First-principles data

crystal & symmetry & case & method & substitution energy [eV] \\
\hline
ordered Sc0.6In0.2Ga0.2N & Cm & yttrium substitutional on scandium (site 3 of 3), on 1 of 9 sublattice sites & PET-MAD-S 1.6 (machine-learned potential) & 0.8 \\